DFT results

According to DFT (PBE), TiWAl6 in P4/mmm has a lowest ω_opt(Γ) (< 0 if imaginary) of 127.6 1/cm.
At the PET-OMAD-S+D3(BJ) (machine-learned potential) level, a sheet of BiSbTe3 (-3% biaxial strain in its plane) shows a lowest ω_opt(Γ) (< 0 if imaginary) of 42.29 1/cm.
At the DFT (PBEsol) level, TaNbC2 in Pmm2 shows a lowest ω_opt(Γ) (< 0 if imaginary) of 110.4 1/cm.
At the DFT (PBE) level, TiNbAl6 in Cmmm (-0.5% uniaxial strain along [100]) shows a lowest ω_opt(Γ) (< 0 if imaginary) of 159.7 1/cm.
According to DFT (r2SCAN), a sheet of PtSe2 (+1% uniaxial strain in its plane, at right angles to a shortest lattice vector) has a lowest ω_opt(Γ) (< 0 if imaginary) of 176.6 1/cm.
According to MACE-MPA-0 (machine-learned potential), RbLiSO4 in P63 has a lowest ω_opt(Γ) (< 0 if imaginary) of 63.77 1/cm.
According to DFT (r2SCAN), fluorite-type YH2 has a lowest ω_opt(Γ) (< 0 if imaginary) of 927.0 1/cm.
According to PET-MAD-S 1.6 (machine-learned potential), Ag2I3 in R-3c has a lowest ω_opt(Γ) (< 0 if imaginary) of 35.03 1/cm.
According to optB88-vdW, MoSTe in R3m (-2.4% biaxial strain in the (0001) plane, other dimensions held) has a lowest ω_opt(Γ) (< 0 if imaginary) of 160.4 1/cm.
According to SevenNet-0 (machine-learned potential), PtCu2Ti in F-43m has a lowest ω_opt(Γ) (< 0 if imaginary) of 82.47 1/cm.
At the PET-MAD-S 1.6 (machine-learned potential) level, HfCrFe2 in P4/mmm (-2.4% uniaxial strain along [001]) shows a lowest ω_opt(Γ) (< 0 if imaginary) of 92.41 1/cm.
According to AM05, BeCd3Se2Te2 in P3m1 (remark: doubtful) has a lowest ω_opt(Γ) (< 0 if imaginary) of 24.06 1/cm.
At the DFT (PBEsol) level, tetragonal HfO2 (remark: doubtful: two programs disagree under PBEsol) shows a lowest ω_opt(Γ) (< 0 if imaginary) of 78.12 1/cm.
According to PET-OMat-S (machine-learned potential), a 2D sheet of MgAl2H8 has a lowest ω_opt(Γ) (< 0 if imaginary) of 149.2 1/cm.
Measurements on SrTiO3 (Pm-3m) find a refractive index of 2.49. Measurements on SrTiO3 (perovskite, Pm-3m) find an electronic permittivity of 5.2. At the DFT (PBE) level, antiferrodistortive SrTiO3 shows a lowest ω_opt(Γ) (< 0 if imaginary) of -132.3 1/cm, an average high-frequency dielectric constant of 6.350 and a static refractive index n(0) averaged over directions of 2.520.
According to DFT (r2SCAN), rock-salt TiN (-1.5% uniaxial strain along [001]) has a lowest ω_opt(Γ) (< 0 if imaginary) of 511.6 1/cm.